Simulation summary

Boltzmann equation in r2SCAN run on GdAlO3 perovskite [Pnma] (remark: without scattering by spins) finished: ratio of the best direction's lattice thermal conductivity to the worst's at 300 K by the Boltzmann equation in r2SCAN = 1.28, lattice thermal conductivity in its worst direction at 300 K by the Boltzmann equation in r2SCAN = 8.64 W/(m K), mean lattice thermal conductivity in r2SCAN at 300 K = 9.9 W/(m K)